Calculated properties

Pb₅ZnSe₆ (C2/m, #12), +1% uniaxial strain along [001] by HSE06 hybrid DFT → calculated direct gap Eg,dir 1.185 eV
BaPbZr₂O₆ (Amm2, #38) by DFT-LDA → calculated bandgap energy 3.27 eV
Sc4Pd2AgIn (R-3m), +0.5% biaxial strain in the (11-20) plane by r2SCAN meta-GGA → N(E) within ~0.2 eV of EF 0.627 states/eV per atom, strain energy Es 0.350 meV atom⁻¹, avg. in-plane stress (+ = tension) 0.678 GPa
HfPtSSe₃ (Pm, #6) by r2SCAN+D3(BJ) → E_form -0.97 eV atom⁻¹
V₄IrNi₃ (R3̄m, #166), at 3 GPa by r2SCAN meta-GGA (remark: doubtful) → volume 12.4 Å^3/atom
ScTl₃C₃ (P6₃/mmc, #194) by PET-OMat-S (machine-learned potential) → polycrystalline shear modulus in the Voigt-Reuss-Hill approximation 36.74 GPa, Hill-averaged Young's modulus 96.08 GPa, C11 174.9 GPa, C12 85.20 GPa, C13 44.52 GPa, C33 99.03 GPa
Ag3Au3O4 (R-3m), +2.4% uniaxial strain along [0001] by r2SCAN meta-GGA → average strain perpendicular to the loading direction -0.616 %
Ga₂O₃ (Pnma, #62), +2.25% uniaxial strain along [100], other dimensions held by r2SCAN+D4 → calculated bandgap energy 2.03 eV; vs experiment: unstrained Ga2O3 (β, monoclinic): band gap 4.8 eV (approximate)